Computed values

crystal; symmetry; method; G-modulus [GPa]; modulus of elasticity [GPa]
YNi₃ZnAl; P6̄2m; DFT-r2SCAN; 66; 169
V₂AlB₆; P6/mmm; DFT-r2SCAN; 203; 475
Ag₁₆Zn₈FeSn₇Te₈S₂₄; Cm; r2SCAN+rVV10; 16; 44
LaMn₂B₆; Immm; DFT-r2SCAN; 177; 407